Computed values

- MgAlInTiN4 (P3m1): GGA-PBEsol longitudinal acoustic velocity (polycrystalline average) 7.325 km/s, vt (polycrystal) 3.644 km/s, Debye temperature from elastic wave velocities 531.6 K
- AlGa₃As₃Sb (Pmm2): PET-MAD-S 1.6 (machine-learned potential) longitudinal acoustic velocity (polycrystalline average) 4.738 km/s, vt (polycrystal) 2.764 km/s, Debye temperature from elastic wave velocities 315.4 K
- diamond cubic Si (Fd-3m): WC longitudinal acoustic velocity (polycrystalline average) 8.666 km/s, vt (polycrystal) 5.139 km/s, Debye temperature from elastic wave velocities 621.4 K; vs expt.: longitudinal speed of sound 8.47 km/s, transverse speed of sound 5420 m/s, or 5.42 km/s (average value), Debye temperature 658 K (value at 0 K)
- periclase (MgO): r²SCAN longitudinal acoustic velocity (polycrystalline average) 9.895 km/s, vt (polycrystal) 6.170 km/s, Debye temperature from elastic wave velocities 965.0 K; vs expt.: longitudinal speed of sound 9.67 km/s (rock salt, 300 K, Hill average of single-crystal constants, ultrasonic pulse), transverse speed of sound 6.05 km/s (periclase, 298 K, isotropic aggregate (VRH)), Debye temperature 946 K (limit as T approaches 0 K)
- cubic BaSnO₃: optB86b-vdW longitudinal acoustic velocity (polycrystalline average) 6.212 km/s, vt (polycrystal) 3.675 km/s, Debye temperature from elastic wave velocities 499.9 K; vs expt.: longitudinal speed of sound 6373 m/s (cubic, ceramic, ultrasonic pulse-echo), transverse speed of sound 3333 m/s (cubic, single crystal, 298 K, flux-grown), Debye temperature 497 K (single crystal, calorimetric, flux-grown, undoped)
- In₂Ga₂SbP₃ (Cmm2): GGA-PBE longitudinal acoustic velocity (polycrystalline average) 4.630 km/s, vt (polycrystal) 2.636 km/s, Debye temperature from elastic wave velocities 295.2 K
- Ga₂Al₄P₂Sb₃As (P1): MACE-MPA-0+D3(BJ) (machine-learned potential) longitudinal acoustic velocity (polycrystalline average) 5.258 km/s, vt (polycrystal) 2.787 km/s, Debye temperature from elastic wave velocities 319.8 K
- Ga₂AlBN₂P₂ (Pm): r²SCAN longitudinal acoustic velocity (polycrystalline average) 7.979 km/s, vt (polycrystal) 4.683 km/s, Debye temperature from elastic wave velocities 649.0 K
- zinc-blende CdO: GGA-PBE longitudinal acoustic velocity (polycrystalline average) 4.313 km/s, vt (polycrystal) 1.694 km/s, Debye temperature from elastic wave velocities 222.0 K; vs expt.: CdO (NaCl type, Fm-3m): Debye temperature 255 K (298 K, diffraction, X-ray Debye-Waller factors)
- TaNb3 (Fm-3m): PET-MAD-S 1.6 (machine-learned potential) longitudinal acoustic velocity (polycrystalline average) 3.582 km/s, vt (polycrystal) 1.274 km/s, Debye temperature from elastic wave velocities 163.7 K
- InGa₂Al₃As₄P₂ (P1): MACE-MPA-0+D3(BJ) (machine-learned potential) longitudinal acoustic velocity (polycrystalline average) 5.584 km/s, vt (polycrystal) 2.945 km/s, Debye temperature from elastic wave velocities 346.1 K
- rock-salt NaCl (Fm-3m): PBEsol+D3(BJ) longitudinal acoustic velocity (polycrystalline average) 4.837 km/s, vt (polycrystal) 2.779 km/s, Debye temperature from elastic wave velocities 333.4 K; vs expt.: longitudinal speed of sound 4.555 km/s (rock salt, 298 K, Hill average of measured single-crystal constants, ultrasonic pulse), transverse speed of sound 2.603 km/s (rock salt, 295 K, Hill average of measured single-crystal constants, ultrasonic pulse), Debye temperature 281 K (298 K, calorimetric, room temperature fit)
- AlSb (F-43m): PBE+D4 longitudinal acoustic velocity (polycrystalline average) 4.717 km/s, vt (polycrystal) 2.669 km/s, Debye temperature from elastic wave velocities 286.9 K; vs expt.: longitudinal speed of sound 4.91 km/s, transverse speed of sound 2.84 km/s, Debye temperature 292 K
- Ga4Al2As3NP2 (C2): PET-OMAD-S (machine-learned potential) longitudinal acoustic velocity (polycrystalline average) 5.585 km/s, vt (polycrystal) 3.129 km/s, Debye temperature from elastic wave velocities 386.0 K
- Sc₄C₃N (Pm-3m): GGA-PBE longitudinal acoustic velocity (polycrystalline average) 8.588 km/s, vt (polycrystal) 4.847 km/s, Debye temperature from elastic wave velocities 691.9 K
- cubic SrTiO3 (Pm-3m): PET-OMat-S (machine-learned potential) longitudinal acoustic velocity (polycrystalline average) 7.925 km/s, vt (polycrystal) 4.650 km/s, Debye temperature from elastic wave velocities 665.6 K; vs expt.: longitudinal speed of sound 8.03 km/s (perovskite structure, polycrystal), transverse speed of sound 4.778 km/s (perovskite, 298 K, Hill average of single-crystal elastic constants, ultrasonic pulse), Debye temperature 490 K